formula & system & functional & remark & result \\
\hline
OH-terminated α-cristobalite SiO2(101) with 4.9 single Si-OH groups per nm² & band of the Mo-Cl stretch of Cl bonded to Mo (one mode per cell) at the reacting site after the step O-MoCl4* + AlMe3 → O-MoMeCl3* + AlMe2Cl (earlier: MoCl5 binds at O-H and loses Cl as HCl), cell area 1.6 nm² & r²SCAN+rVV10 & such values missed their lab check in r2SCAN+rVV10; the product may have lower forms; less sure, as it couples to atoms that were held & harm. freq. 398 1/cm; harmonic vibrational frequency upon H-to-D isotopic substitution 389 1/cm \\
β-Si3N4(0001) with 6.0 OH/nm² and 6.0 NH/nm² & band of the O-H stretch of hydrogen-bonded OH bonded to Si (one mode per cell) at the reacting site after the step O-H* + HfCl4 → O-HfCl3* + HCl, cell area 1.5 nm² & PBEsol & such values missed their lab check in r2SCAN+rVV10; the product may have lower forms & harm. freq. 3331 1/cm \\
pristine Ir(111) slab & band of the skeletal bend at N bonded to two C and two Ir (mixed with the skeletal bend at Ir bonded to 9 Ir and N; the 3rd highest in wavenumber of 3 such; one mode per cell) at the reacting site before the step NMe2* + H* → HNMe2 (earlier: HNMe2 dissociates at a bond to H), cell area 1.0 nm² & PBEsol & such values missed their lab check in r2SCAN+rVV10 & harm. freq. 335 1/cm \\
pristine Ru(0001) slab & band of the rock of CH3 bonded to Ru and Si (the 3rd highest in wavenumber of 3 such; 2 modes per cell) at the reacting site before the step SiMe3* → SiMe2* + Me* (earlier: SiMe3(NMe2) dissociates at its bond to NMe2), cell area 1.0 nm² & PBEsol & such values missed their lab check in r2SCAN+rVV10 & harmonic vibrational frequency (intensity-weighted average) 671 1/cm \\